Simulation summary

Compound  Case  Method  Remark  Result
hydroxylated hexagonal La2O3(0001) (10.0 OH/nm²)  HfCl4 adsorbed on a full inhibitor layer of butanethiol (bound by BuSH + OH* → C4H9S* + H2O; 5.8 per nm²), less one molecule per cell,, 1.20 nm² cell  optB88-vdW//r2SCAN+rVV10  not checked against measurements; the slab has a lower form; the surface has many forms, and lower ones may exist  E_ads of the molecule (negative = bound) -0.75 eV
clean Ru(0001)  reaction Si(OH)(OtBu)3 → Si(OH)(OtBu)2* + OtBu* (Si(OH)(OtBu)3 = tris(tert-butoxy)(hydroxy)silane) at a full inhibitor layer of aniline (bound by aniline → C6H6N* + ½ H2; 1.9 per nm²), 1.57 nm² cell  r2SCAN+rVV10  not checked against measurements; from a constrained structure, not a true saddle; the inhibitors move aside, over an unknown barrier  ΔE_TS (vs. separated reactants) 2.57 eV; barrier height measured from the adsorbed state 4.14 eV; shift of the transition-state energy by the inhibitor, inhibited less uninhibited surface, each at its best site 4.00 eV
clean TiN(100)  trihydrido(trimethylamine)aluminium adsorbed on a full inhibitor layer of aniline (bound by aniline → C6H6N* + ½ H2; 4.5 per nm²), 1.78 nm² cell  rev-vdW-DF2//r2SCAN+rVV10  not checked against measurements; its electronic state is in doubt  E_ads of the molecule (negative = bound) -0.30 eV
a-SiO2 with 4.1 F/nm²  reaction Hf(NEtMe)4 → Hf(NEtMe)3* + NEtMe* (opening one of the surface's Si-O bonds; Hf(NEtMe)4 = tetrakis(ethylmethylamido)hafnium), 1.45 nm² cell  ωB97M-V//r2SCAN+rVV10  not checked against measurements; one patch of a glass that a learned potential made; the slab has a lower form  annealed-surface reaction energy, separated reactants to adsorbed products -1.84 eV